crystal & space group & case & method & wavenumber of the lowest-lying optical phonon at the Brillouin zone centre (negative if imaginary) [1/cm] \\
\hline
AlIn$_2$Pd$_9$ & Immm & +1.6% isotropic strain within the (001) plane & r2SCAN & 57.61 \\
Cu2HgPbS4 & I-42m & at 2 GPa & r2SCAN & 42.68 \\